Formula; Space group; Method; Remark; Heat of formation [eV atom⁻¹]
Mo6C2AsP; Amm2; PET-OMat-S (machine-learned potential); -; -0.2
Sc5GeSe5; C2/m, #12; SG4; doubtful: it includes the strain energy of another functional's geometry; -1.6
Ta5Mo2; I4/mmm, #139; r²SCAN; -; -0.1
CaAlF6; Fm-3m, #225; r²SCAN; -; -3.4
PdNi; P3m1, #156; HSE06; doubtful: it includes the strain energy of another functional's geometry; -0.1
Tl2HgSnTe4; I-42m, #121; HSE06; -; -0.3
Sc5Sb4Bi; Immm, #71; PET-OMat-S (machine-learned potential); -; -0.9
TiVFeCo; F-43m, #216; r²SCAN; -; -0.2
Ca4Co4B3C; I4mm, #107; PBEsol; -; -0.3
BiAlO3; Pcca, #54; MACE-MPA-0 (machine-learned potential); -; -2.3
Sr2Au2Bi; Cmmm, #65; PBEsol; -; -0.8
ScFeAl2; P4/mmm, #123; HSE06; doubtful: it includes the strain energy of another functional's geometry; -0.3